DFT results

## 4H-SiC (P63mc), Mg on Si's site next to vanadium (V, which isn't a vacancy) on Si's site, 4H polytype, charge -2, C1 symmetry, atom: the defect's Mg, with 4 C as neighbours
r²SCAN results
largest principal self-force constant with all other atoms frozen: 14.7 eV/Å²
middle eigenvalue of the on-site force-constant matrix with all other atoms held fixed: 13.7 eV/Å²
smallest eigenvalue of the on-site force-constant matrix with all other atoms held fixed: 12.9 eV/Å²

## α-aluminium oxide (R-3c), F(O)-Hᵢ complex, net spin moment: 1 μB for charge +1, 0 μB for charge 0
HISS + one-dimensional multiphonon theory with HSE06 coupling results
remark: one charge is never the lowest (negative U); one vibration describes it poorly; such values missed their lab check badly, and real capture can be far faster
direct MPE hole capture cross section at 300 K (initial charge 0): 4.5e-19 cm²

## otherwise clean (110)-oriented GaSb surface, reaction AsH3(g) + Cl* → AsH2* + HCl(g) (exchange with a surface group; the molecule's H atom bonds to the surface group's Cl atom, and the rest of the molecule stays on the surface) at a surface Ga atom, neighbouring Sb capped by H, 1.58 nm² simulation cell
r2SCAN+rVV10 results
remark: not checked against measurements
activation energy from the adsorbed state: 0.84 eV
E_TS − E(separated reactants): 0.05 eV
backward barrier from the adsorbed products: 0.05 eV
overall kinetic barrier for reaction and desorption (largest cumulative climb between any state and a later one): 1.35 eV

## isolated Ru adatom on single-layer MoTe₂
r2SCAN+rVV10 results
remark: this method missed its lab check on metal adatoms; the adatom is metastable, as it's lower once it enters or rearranges the surface
adsorption energy referenced to the isolated gas-phase atom (negative if bound): -2.692 eV

## IrSi (Pnma), Pd migration by the vacancy mechanism, on Ir's site, paired with a vacancy of Ir, axes b < a < c, rich limits set by the pure elements or spontaneous vacancies, ignoring other compounds
r²SCAN results
remark: this method missed its lab check; an upper bound; diffusion in real samples may be far faster
activation energy of diffusion with equilibrium vacancies, Ir-rich: 4.93 eV
activation energy of diffusion with equilibrium vacancies, Si-rich: 3.47 eV

## zero-bias junction of FE HfO₂(001) (Pca2_1) with Ti-terminated TiN(111) on both sides, 8 cation planes thick, rock-salt TiN strained to fit the film, abrupt single-domain model, polarization counted from cubic fluorite, with 1/2 O removed for each outermost cation at its top interface, polarized toward the top interface
LDA on r2SCAN+rVV10 geometries results
remark: not checked against measurements; electrons in the film probably pin an interface's barrier
change in electron barrier height at the top interface relative to the stoichiometric interface: -0.70 eV

## reaction Mo(CH2CHCH2)Cp(CO)2* + O* → Mo(CH2CHCH)Cp(CO)2* + OH* on Mo(110) precovered with 4.6 O per nm², cell cross-section 1.75 nm^2
optB88-vdW//rev-vdW-DF2 results
remark: the same calculation in rev-vdW-DF2 missed its lab check on clean surfaces' barriers; the clean surface's cell may differ in width; it binds differently on the clean surface
transition-state energy relative to that on the clean surface, both referenced to the gas phase: 0.54 eV

## reaction Ru(hfac)2(CO)2(g) + 6 NH3(g) → Ru(s) + 6 HCN(g) + 6 CO(g) + H2(g) + 12 HF(g), hfac: hexafluoroacetylacetonate
r2SCAN+rVV10//rev-vdW-DF2 results
remark: this method missed its lab check, putting depositions too far uphill
ΔE_rxn (electronic): 14.91 eV
Gibbs reaction energy at 200 °C, all gases at 1 bar each: -0.17 eV
Gibbs reaction energy at 300 °C, all gases at 1 bar each: -2.97 eV
Gibbs reaction energy at 400 °C, all gases at 1 bar each: -5.77 eV

## interstitial oxygen near the interface between HfO₂ and Si(001), 0.7 Å into the Si from interface 1, the upper (001) face of Si against HfO2, bonded to 2 Si at charge 0, bonded to 1 Hf + 2 Si at charge -2, Fermi level at the VBM of Si, against O2 molecules
HISS results
remark: one site in one model; not converged with the cell's size; not checked against measurements
ΔE_f, charge state -1: -1.44 eV

## monoclinic hafnium dioxide, Nb(Hf)-Sn(Hf) complex, charge 0, spin 1/2, about C1 symmetry, nucleus: Nb with 7 O at 1.98 to 2.27 Å, part of the defect and with the most spin
PBEsol on HSE06 geometries results
Voronoi spin population of the atom: 0.633 electrons

## amorphous In-Ga-Zn-O (In:Ga:Zn = 1:4:1), Ga atom (bonded to 4 O at 1.81 to 1.88 Å), quenched sample no. 8, free of defects
LAK on r2SCAN geometries results
remark: such values missed their lab check; a learned potential made the glass
⁷¹Ga quadrupolar coupling constant C_Q: 16.6 MHz

## Mn in the Σ19 (331)[1-10] symmetrical tilt grain boundary of fcc Cu, boundary loaded with 0.9 solute atoms per nm²
RPBE results
remark: the same calculation in r2SCAN missed its lab check
minimum segregation energy over all sites, relative to the most stable bulk Cu site (negative if bound): -0.15 eV